## Zr₈N₅ (zirconium nitride) (space group P-4m2)
r²SCAN results
elongation of the Wulff shape: 1.01
flatness of the crystal's equilibrium form: 1
relative area of the most exposed facet family in the Wulff construction: 57 %
average surface energy γ_avg of the Wulff particle: 1.73 J/m²
E_form (5 nm NP): -1.296 eV atom⁻¹

## MnP-type zirconium monotelluride
r²SCAN+rVV10 results
elongation of the Wulff shape: 1.08
flatness of the crystal's equilibrium form: 1.012
relative area of the most exposed facet family in the Wulff construction: 46 %
average surface energy γ_avg of the Wulff particle: 1.02 J/m²
E_form (5 nm NP): -0.837 eV atom⁻¹
Wulff shape sphericity Ψ: 0.92

## MnCo₅Al₆ intermetallic (space group Cmmm)
r²SCAN results
elongation of the Wulff shape: 1.02
flatness of the crystal's equilibrium form: 1
average surface energy γ_avg of the Wulff particle: 2.131 J/m²
E_form (5 nm NP): -0.267 eV atom⁻¹
Wulff shape sphericity Ψ: 0.93

## La₃BiO (lanthanum bismuth oxide) (space group Pm-3m)
r²SCAN+rVV10 results
elongation of the Wulff shape: 1
flatness of the crystal's equilibrium form: 1
average surface energy γ_avg of the Wulff particle: 0.916 J/m²
E_form (5 nm NP): -1.529 eV atom⁻¹
Wulff shape sphericity Ψ: 0.96

## MgInCrS4 (space group Imma)
r²SCAN results
elongation of the Wulff shape: 1.25
flatness of the crystal's equilibrium form: 1
average surface energy γ_avg of the Wulff particle: 0.599 J/m²
E_form (5 nm NP): -1.014 eV atom⁻¹

## Sr₈HgBi₅ intermetallic (space group I-4)
r²SCAN+rVV10 results
remark: with most of the surface rearranged
elongation of the Wulff shape: 1.04
flatness of the crystal's equilibrium form: 1
relative area of the most exposed facet family in the Wulff construction: 32 %
average surface energy γ_avg of the Wulff particle: 0.64 J/m²
E_form (5 nm NP): -0.848 eV atom⁻¹
Wulff shape sphericity Ψ: 0.97

## ZrFeCo intermetallic (space group Imma)
r²SCAN results
elongation of the Wulff shape: 1.02
flatness of the crystal's equilibrium form: 1
relative area of the most exposed facet family in the Wulff construction: 29 %
average surface energy γ_avg of the Wulff particle: 2.324 J/m²
E_form (5 nm NP): 0.048 eV atom⁻¹
Wulff shape sphericity Ψ: 0.98

## TiCu₃Al intermetallic (space group Cmcm)
r²SCAN results
elongation of the Wulff shape: 1
flatness of the crystal's equilibrium form: 1.03
average surface energy γ_avg of the Wulff particle: 1.935 J/m²
E_form (5 nm NP): -0.056 eV atom⁻¹
Wulff shape sphericity Ψ: 0.97